1. Hf2RhAu (space group C2/m, monoclinic): r2SCAN enthalpy of formation -0.77 eV per atom
2. ScNiIrIn (space group F-43m, cubic): r2SCAN Ni–In nearest-neighbor distance 2.75 Å, Sc–Ir nearest-neighbor distance 2.75 Å, Sc–Ni nearest-neighbor distance 2.75 Å